LAK with a full core hole on r²SCAN geometries predicts that an O atom (neighbours Ga at 1.82 Å (which has 4 O), Ga at 1.85 Å (4 O), In at 2.30 Å (4 O); 3.62 Å from the defect) at an O vacancy (charge 0; the missing O was bonded to 1 In and 3 Ga; nearest metals Ga at 1.4 Å, In at 2.0 Å, Ga at 2.3 Å, Ga at 2.6 Å and Ga at 3.5 Å) in amorphous indium gallium zinc oxide with an atomic ratio of In:Ga:Zn = 1:2:1 (remark: such values missed their lab check; a learned potential made the glass) has an O K-edge absorption onset shift relative to the same atom without the defect of -0.41 eV and a shift in the center of gravity of the O K-edge absorption relative to the same atom without the defect of -0.07 eV.

r²SCAN+rVV10 gives the etch step (*Si)3SiI + HI(g) → (*Si)2SiI2 + *SiH (HI breaking the Si-Si back bond) on Si(111) with a monolayer of H (one on each outermost Si atom) (1.15 nm² cell) a newly formed Si–I bond distance in the product state of 2.50 Å and a newly formed Si–H bond distance in the product state of 1.51 Å.

r²SCAN+rVV10 predicts that anion-substituted WZ AlN ([P] = 8.33% of anions) (stress-free, Al48P4N44 cell, lowest unconstrained path found for polarization reversal in 48 formula units) has an average volume per cation in the transition-state structure of 22.38 Å³, a lattice parameter ratio c/a of the transition-state structure of 1.610 and a calculated band gap E_g (at the transition state) of 3.54 eV.

LC-ωPBE-D3(BJ)/SMD//B3LYP-D4 with no outer waters and a literature proton hydration energy gives the acid dissociation [Cd(C2H8N2)(H2O)4]²⁺ ⇌ [Cd(C2H8N2)(OH)(H2O)2]⁺ + H2O + H⁺ in water (ligand, in any protonation state: ethylenediamine) (remark: the same calculation in ωB97M-V/SMD missed its lab check; the method's mean absolute error on like measurements is 4.1 log units) an acidity constant pK_a at 25 °C of 11.5.

r²SCAN+rVV10 gives the reaction O-H* + TaF5 → O-TaF4* + HF (first ligand exchange) on α-Al2O3(0001) bearing 15.3 bridging OH per nm² (hydroxylated) (1.37 nm² cell) a TS bond length of the new H-F bond of 1.08 Å, a TS bond length of the new Ta-O bond of 2.11 Å, a TS bond length of the scissile O-H bond of 1.28 Å and a TS bond length of the scissile Ta-F bond of 2.32 Å.

LAK on r²SCAN geometries predicts that a Ga atom (neighbours O at 1.83, 1.85, 1.88 and 1.91 Å; nearest metal Zn at 3.17 Å; 4.55 Å from the defect) at an O vacancy holding one H (charge 0; as H on metal; the missing O was bonded to 2 Ga and 1 Zn; nearest metals Ga at 1.5 Å, Zn at 2.0 Å, In at 3.0 Å, Zn at 3.2 Å and Zn at 3.3 Å) in amorphous indium gallium zinc oxide with an atomic ratio of In:Ga:Zn = 1:1:2 (remark: not checked against measurements; a learned potential made the glass; the isotropic part lacks core polarization; this form is never the stable one in HSE06) has a Fermi contact term of the ⁶⁹Ga nucleus of 118 MHz, a gallium-69 principal hyperfine value of least magnitude of 113 MHz, a ⁶⁹Ga hyperfine coupling A_yy (intermediate-magnitude principal value) of 113 MHz and a principal ⁶⁹Ga hyperfine coupling constant of largest magnitude of 126 MHz.

PBEsol ΔSCF on HSE06 geometries predicts that a Si atom (bonded to 3 N at 1.79 to 1.86 Å and 1 Ga at 2.47 Å; 1.6 Å from the defect's centre; 0.8 Å into the amorphous Si3N4 from the interface at the N face (000-1) of Al0.25Ga0.75N) at an N vacancy (charge -1; 0.8 Å into the Al0.25Ga0.75N from the interface at the N face (000-1) of Al0.25Ga0.75N) in a stack of Si3N4 on polar Al0.25Ga0.75N surfaces (remark: atoms' shifts narrowly missed their lab check; one small model of the interface; the frozen core made Si's shifts 12% too large in test molecules) has a Si 2p chemical shift relative to the same atom in the absence of the defect of -0.98 eV, an initial-state Si 2p binding energy shift relative to the same atom in the defect-free structure of -0.44 eV and a Si 2p ΔBE, final-state part (with defect minus without, same atom) of -0.54 eV.

rev-vdW-DF2 gives the fragmentation of surface-bound Rh(cyclo[C(CHCH3)CHCHCHCH])(chd) into Rh(chd) and cyclo[C(CHCH3)CHCHCHCH] adsorbates on rhodium (111) (chd: 1,3-cyclohexadiene) a Rh-C bond length in the transition state (breaking bond) of 3.06 Å, a magnitude of the TS imaginary frequency with the slab atoms held fixed of 80 cm⁻¹, a q_ads(TS), net Bader charge of -0.18 e and an E_ZPE(TS) − E_ZPE(IS) of -0.02 eV.

DFT-HSE06 gives yttrium and vanadium co-doped Hf0.5Zr0.5O2, monoclinic P21/c polymorph, 9.38% and 9.38% of cation sites respectively (stress-free, one quasi-random Hf13Zr13Y3V3O64 cell) (remark: not checked against measurements) a tr(ε_∞)/3 of 4.51.

G0W0@ωB97X-D3(BJ)//ωB97X-D3(BJ) predicts that gaseous BMe2(OtBu) (name: (tert-butoxy)dimethylborane) has a binding energy of occupied level 7, counted from the highest, with levels of like energy grouped of 14.1 eV, a binding energy of occupied level 8, counted from the highest, with levels of like energy grouped of 14.5 eV, a binding energy of occupied level 9, counted from the highest, with levels of like energy grouped of 14.9 eV, a binding energy of occupied level 10, counted from the highest, with levels of like energy grouped of 15.7 eV, a binding energy of occupied level 11, counted from the highest, with levels of like energy grouped of 16.7 eV and a binding energy of occupied level 12, counted from the highest, with levels of like energy grouped of 19.4 eV.

r²SCAN + transition-state theory with a kT/h prefactor predicts that a near-interface Si dangling bond with Si-Ge, Si-O and Si-Si back bonds in the stack of SiO2 on Si0.5Ge0.5(001) biaxially strained to match Si (0.7 Å into the Si0.5Ge0.5 from interface 2, total charge 0, reaction: Si-H + H′2 → Si-H′ + HH′) (remark: one path at one site in one model; the reactants have a lower arrangement; the same calculation in HSE06 missed its lab check) has a log10(k_f/s⁻¹) with zero-point energy correction at 125 °C of -6.4 and a log10(k_f/s⁻¹) with zero-point energy correction at 400 °C of 1.7.

LAK on r²SCAN geometries predicts that an O atom (bonded to 1 In, 1 Ga and 1 Zn; 2.80 Å from the defect) at an O vacancy holding two H (charge +2; as one H on metal and a hydroxyl; the missing O was bonded to 1 In and 2 Ga; nearest metals Ga at 1.9 Å, In at 1.9 Å, Ga at 3.1 Å, Ga at 3.2 Å and Ga at 3.6 Å) in amorphous indium gallium zinc oxide with an atomic ratio of In:Ga:Zn = 2:3:1 (remark: such values missed their lab check; a learned potential made the glass; includes a lasting rearrangement of the glass) has a ¹⁷O quadrupole coupling C_Q (eQV_zz/h) of 5.01 MHz.

binary-encounter-Bethe (BEB) theory on G0W0 levels//ωB97X-D3(BJ) gives gaseous ZnMe(CF3) (name: methyl(trifluoromethyl)zinc) (remark: not checked against measurements) a total cross section for ionization by electron impact at 12 eV of 0.119 Å², a total cross section for ionization by electron impact at 15 eV of 0.630 Å², a total cross section for ionization by electron impact at 20 eV of 2.41 Å², a total cross section for ionization by electron impact at 30 eV of 5.80 Å², a total cross section for ionization by electron impact at 50 eV of 9.25 Å² and a total cross section for ionization by electron impact at 70 eV of 10.6 Å².

BEEF-vdW on rescaled rev-vdW-DF2 geometries gives Zn_Zr in ZrSi2(021) (Si-terminated, site depth 4.6 Å) (axes c < a < b, Zn relaxes off the site) (remark: the same calculation in rev-vdW-DF2 missed its lab check on pure metals) a reaction energy ΔE for host + Zn(s) → Zn-substituted host + Zr(s) of 4.08 eV.

rev-vdW-DF2 predicts that a single As-for-Ti substitution 1.3 Å deep in the Si-terminated C49-TiSi2(021) slab (axes a < c < b, As relaxes off the site) (remark: the real surface would probably be partly covered by its own adatoms; metastable, as the impurity lies lower away from the site) has a z(As) − z(top atoms of clean surface) of 0.60 Å, a Δr(As) relative to the lattice site of 1.93 Å, a nearest-neighbor As–Si distance of 2.41 Å, a partial charge on As from Bader analysis of -0.41 e and a maximal displacement magnitude among host atoms of 0.24 Å.

rev-vdW-DF2 predicts that silver at the coincidence interface joining Mo(110) to a graphene bilayer (one solute atom per 1.12 nm², matched at 16:22 surface cells, rotated by 6.2°, graphene strained by -0.1% and -2.6%) (remark: the same calculation in r2SCAN missed its lab check; an idealized interface, with no sites tried inside the graphene) has a change in work of separation per solute atom (Rice-Wang model, solute left on the graphene surface, negative for embrittlement) of 2.08 eV.

PBEsol on r²SCAN geometries gives the Mg_Ti defect in RuTi intermetallic (space group Pm-3m, #221) (rich limits set by the pure elements or spontaneous vacancies, ignoring other compounds) (remark: not checked against measurements; may not be converged with the cell's size) a defect formation energy of dissolved Mg, Ru-rich chemical potentials, bulk Mg reference of -0.50 eV and a defect formation energy of dissolved Mg, Ti-rich chemical potentials, bulk Mg reference of 1.01 eV.

DFT-HSE06 predicts that the Al_Zr-N_O complex in monoclinic zirconia (charge +1, spin 1/2, on the O site with 3 Zr at a mean 2.09 Å, about C1 symmetry, nucleus: O with 1 N at 1.39 Å and 3 Zr at 2.16 to 2.37 Å, 1.39 Å from the atom with the most spin) (remark: this charge is never the stable one) has a Fermi contact hyperfine coupling a_iso of ¹⁷O of -13.3 MHz, an anisotropic ¹⁷O hyperfine coupling constant b (A∥ = a + 2b) of -24.8 MHz, a ¹⁷O quadrupole coupling constant of -10.7 MHz, an asymmetry parameter η of 0.42, a spin density integrated over the atom's Voronoi cell of 0.132 electrons and a site-projected net spin of s character (PAW sphere) of 0.002 electrons.

DFT-HSE06 gives La5Cu4As4O4Cl2 (space group I4/mmm, #139) (r2SCAN structure) a resistivity–mean free path product for transport along a, constant-λ approximation of 43.3 ×10⁻¹⁶ Ω m², a product of bulk resistivity and electron mean free path for current along c, with constant mean free path of 3.75e+06 ×10⁻¹⁶ Ω m² and a ρλ (constant λ, from direction-averaged σ) of 65.0 ×10⁻¹⁶ Ω m².

r²SCAN-D4/SMD//B3LYP-D4 with no outer waters predicts that Hf(OH)4(H2O)2 + C9H7NO = Hf(C9H6NO)(OH)3(H2O) + 2 H2O (aqueous) (ligand, in any protonation state: 8-hydroxyquinolinate) (remark: not checked against measurements, and ωB97M-V/SMD's mean absolute error on binding constants is 9.3 log units) has a common logarithm of the reaction equilibrium constant at 25 °C of 7.1.

r²SCAN+rVV10 gives the reaction Al(CH3)3(g) + H* → Al(CH3)2* + CH4(g) (exchange with a surface group; the two bonds swap partners) at a surface Si atom on 3C-SiC(001) 2×1 covered by H (1.52 nm² cell) (remark: not checked against measurements) an activation energy from the adsorbed state of 1.28 eV, a TS energy vs. separated reactants of 0.80 eV, a reverse barrier from the adsorbed products of 1.53 eV and an E_a,overall incl. desorption (largest energy increase from any state to a later one) of 1.28 eV.

HSE06 on r²SCAN geometries predicts that an O atom (bonded to 1 Ga and 3 Zn; 3.26 Å from the defect) at interstitial H (charge -1; as H on metal; nearest metals Zn at 1.6 Å, Ga at 2.6 Å, Zn at 2.7 Å, Zn at 3.0 Å and Ga at 3.0 Å) in amorphous ternary oxide containing gallium and zinc in a mole ratio of 1 to 5 (remark: such values missed their lab check; a learned potential made the glass; usually not the lowest form at this charge; includes a lasting rearrangement of the glass) has a ¹⁷O quadrupole coupling C_Q (eQV_zz/h) of 2.77 MHz.

r²SCAN+rVV10 gives C2H4 on θ-TaN(0001) carrying a complete NH overlayer in the lattice sites of the next N layer (coverage 1.12 per nm², intact) (remark: an idealized termination) an adsorbate net charge from Bader analysis of -0.01 e and a Δφ upon adsorption of 0.01 eV.

r²SCAN molecular dynamics gives one impact of a neutral 25 eV Ar atom on hydroxylated monoclinic HfO2(001), with 7.6 bridging OH per nm², after adding 7.6 HF per nm² (incident along the normal, aimed at a point 0.1 Å from the highest Hf atom, on a line that passes 0.70 Å from F at the top and 1.99 Å from H at the top, slab at 0 K, depths below the host's highest atom, negative above it) (remark: the total energy wasn't well conserved; one trajectory, not a mean) a kinetic energy of the substrate at t = 78.7 fs of 10.30 eV, a kinetic energy of the substrate at t = 96.8 fs of 10.62 eV, a kinetic energy of the substrate at t = 113.6 fs of 9.51 eV, a kinetic energy of the substrate at t = 145.9 fs of 9.44 eV, a kinetic energy of the substrate at t = 162.1 fs of 9.30 eV and a kinetic energy of the substrate at t = 202.7 fs of 7.04 eV.